Within DFT-PBEsol, Li$_{\mathrm{i}}^{0}$ in KBe$_{2}$BO$_{3}$F$_{2}$ (R32, #155) (cell size N$_{atoms}$ = 36) is found to have a maximum atomic displacement in the host lattice of 0.699 Å.

Within DFT-r2SCAN, a neutral B interstitial in LuThAl6 (P-6m2) (24-atom cell) is found to have a maximum atomic displacement in the host lattice of 0.090 Å.

S$_{\mathrm{i}}^{0}$ in orthorhombic InS (cell size N$_{atoms}$ = 32) was studied in DFT-PBEsol, where its maximum atomic displacement in the host lattice equals 0.998 Å.

A neutral Ca interstitial in CaPbB4C4 (I422) (40-atom cell) was studied in DFT-PBE, where its maximum atomic displacement in the host lattice equals 0.332 Å.